DFT results

1. Li$_{18}$Ga$_{5}$Si$_{3}$ [P3m1, No. 156]: r2SCAN meta-GGA DOS within ~0.4 eV of E$_{F}$ 0.277 states/eV per atom
2. NbPt$_{3}$Se$_{8}$ [P2/m, No. 10]: DFT-LDA DOS within ~0.4 eV of E$_{F}$ 0.414 states/eV per atom
3. Ti$_{2}$NbN$_{3}$ [Fmmm, No. 69]: DFT-LDA DOS within ~0.4 eV of E$_{F}$ 0.419 states/eV per atom
4. NaCu3Ru2S6 [C2/m]: DFT (PBEsol) DOS within ~0.4 eV of E$_{F}$ 0.520 states/eV per atom
5. Co$_{6}$ZrSiGe$_{5}$ [P6mm, No. 183]: DFT (PBE) DOS within ~0.4 eV of E$_{F}$ 0.680 states/eV per atom
6. Ge2Si5C5 [Cm], +1.12% shear strain between [010] and [100]: r²SCAN+D3(BJ) DOS within ~0.4 eV of E$_{F}$ 0.119 states/eV per atom, strain energy per atom 0.037 meV/atom, shear stress 0.071 GPa
7. ThCoSn$_{4}$ [Cmcm, No. 63], lattice fixed to that of ThCoGa$_{4}$: r2SCAN meta-GGA DOS within ~0.4 eV of E$_{F}$ 0.458 states/eV per atom
8. Nb$_{8}$Al$_{2}$C$_{3}$N$_{3}$ [P-3m1, No. 164], uniaxially strained by +0.75% along [0001]: DFT (PBE) DOS within ~0.4 eV of E$_{F}$ 0.411 states/eV per atom, strain energy per atom 0.615 meV/atom, σ (uniaxial, tension positive) 2.092 GPa